Co₃Ni (Pmmn, orthorhombic) by DFT (r2SCAN) → B_0 229 GPa
Bi₂Br₉Rb₃ (P2₁/c, monoclinic) by r2SCAN+rVV10 → energy offset between the first and second valence bands 0.00 eV
F₆H₃O₄SSb (P1̄, triclinic) by r2SCAN+rVV10 → electron band mass 1.10 m_0
CaNi(SO4)2 (C2/m) by r2SCAN+U → B_0 70 GPa
MnNa₃Np₃S₈ (R3̄m, rhombohedral) by DFT (r2SCAN) → μ_0M_s 0.49 T, spin polarisation P(E_F) 100 %
Au₄Ca₅Rh (P4/mmm, tetragonal) by DFT (r2SCAN) → ⟨q_Bader⟩(Ca) 1.36 e, ⟨q_Bader⟩(Rh) -1.46 e, ⟨q_Bader⟩(Au) -1.34 e
C₆H₈GdNO₉S (P1̄, triclinic) by r2SCAN+rVV10 → S 3p electron count per atom (filled states) 1.2, S 3p-band center vs. VBM (occupied states) -6.34 eV
Ni2ScSnO6 (R3) by r2SCAN+U → DOS at the Fermi level 0.19 per eV per atom
F₁₂PuRb₂Zn₃ (R3̄m, rhombohedral) by DFT (r2SCAN) → hole eff. mass (ab plane) 1.1 m_0
BiNi₂Y₆ (Immm, orthorhombic) by DFT (r2SCAN) → DOS at the Fermi level 0.85 per eV per atom
B₄CrTb (Pbam, orthorhombic) by DFT (r2SCAN) → minimum B–B interatomic distance 1.72 Å, nearest-neighbour Cr–B distance 2.28 Å, nearest-neighbour Tb–B distance 2.63 Å
MgNiO₄Sn (Imma, orthorhombic), 119Sn Mössbauer parameters by DFT (r2SCAN) → δ(Sn) relative to CaSnO₃ or SnO₂ 0.26 mm/s, Sn quadrupole splitting 0.92 mm/s, principal component of the electric field gradient at the tin site -10.4 ×10²¹ V/m², EFG asymmetry (Sn) 0.59